DFT results

r2SCAN+rVV10 run on Hg4Al2GeTe5Br8 (space group I-4, no. 82) finished: V/N = 31.4 A^3/atom